Computed values

compound & symmetry & method & superconducting gap variation across the Fermi surface (r2SCAN, SOC-corrected where applicable) [%] & clean-limit London penetration depth (r2SCAN, with any spin-orbit correction) [nm] & intrinsic coherence length ξ0 (r²SCAN, SOC-corrected where applicable) [nm] & λep⟨(ħω)²⟩ in r²SCAN, including any correction for spin–orbit coupling [meV²] & Allen-Dynes logarithmic average frequency ωln (r2SCAN, any SOC correction included) [meV] \\
\hline
B₅CMg₃ & Cmmm & DFT-r2SCAN & 311 & 44 & 461 & 2406 & 67.3 \\
YSi3 & I4/mmm & DFT-r2SCAN & 24 & 60 & 139 & 366 & 19.8 \\